Calculations on BaMg<sub>2</sub>N<sub>2</sub> (space group No. 164) with r2SCAN meta-GGA yield a volume per atom of 15.7 Å³ per atom. Calculations on Pd<sub>2</sub>PtAl (space group No. 140) with r2SCAN meta-GGA yield an abs. cross section per particle volume (small sphere in water, 400–700 nm) of 14 μm²/μm³ and an abs. cross section per particle volume (small sphere in water, 700–1350 nm) of 4.9 μm²/μm³. With r²SCAN+rVV10, we obtain for PmPo (space group Fm-3m) an imaginary dielectric function ε<sub>2</sub> (interband only) at 3 eV of 4.8 and an imaginary dielectric function ε<sub>2</sub> (interband only) at 5 eV of 10. Calculations on Ca<sub>2</sub>ZrF<sub>8</sub> (space group No. 121) with r2SCAN meta-GGA yield a calculated direct band gap of 7.31 eV. With r2SCAN meta-GGA, we obtain for PtGaSi (space group No. 129) an abs. cross section per particle volume (small sphere in water, 400–700 nm) of 24 μm²/μm³ and an abs. cross section per particle volume (small sphere in water, 700–1350 nm) of 4.4 μm²/μm³. Calculations on InGa<sub>2</sub>AlO<sub>6</sub> (space group No. 15) with r2SCAN meta-GGA yield an elastic stiffness C11 of 268 GPa, an elastic stiffness C12 of 106 GPa, an elastic stiffness C13 of 126 GPa, an elastic stiffness C22 of 290 GPa, an elastic stiffness C23 of 142 GPa and an elastic stiffness C33 of 359 GPa. Calculations on Na<sub>2</sub>Co<sub>3</sub>O<sub>6</sub> (space group No. 12) with HSE06 hybrid DFT yield a calculated direct band gap of 2.81 eV. With r2SCAN meta-GGA, we obtain for WNi12Ge3 (space group P4/mmm) an imaginary dielectric function ε<sub>2</sub> (interband only) at 0.5 eV of 45, an imaginary dielectric function ε<sub>2</sub> (interband only) at 0.75 eV of 48, an imaginary dielectric function ε<sub>2</sub> (interband only) at 1 eV of 51, an imaginary dielectric function ε<sub>2</sub> (interband only) at 1.25 eV of 59, an imaginary dielectric function ε<sub>2</sub> (interband only) at 1.5 eV of 52 and an imaginary dielectric function ε<sub>2</sub> (interband only) at 2 eV of 28. With r²SCAN+rVV10, we obtain for C<sub>7</sub>H<sub>4</sub>AgNO<sub>5</sub> (space group No. 14) a volume per atom of 10.1 Å³ per atom. Calculations on Bi<sub>2</sub>O<sub>2</sub>(SO<sub>3</sub>) (space group No. 1) with r2SCAN meta-GGA yield a B/G of 1.53, a longitudinal sound velocity of 3.49 km s⁻¹, a shear sound velocity of 2.06 km s⁻¹, a mean sound velocity v<sub>m</sub> of 2.29 km s⁻¹, a Debye temperature θ<sub>D</sub> of 279 K and a minimum lattice thermal conductivity of 0.71 W/(m K). With r2SCAN meta-GGA, we obtain for MgPd<sub>4</sub>Sn<sub>3</sub> (space group No. 139) a DOS at the Fermi level (SOC included) of 0.34 per eV per atom. With r2SCAN meta-GGA, we obtain for rubidium silicide (RbSi) (space group No. 218) an average QTAIM atomic volume of Rb of 32.0 Å3 and an average QTAIM atomic volume of Si of 38.0 Å3.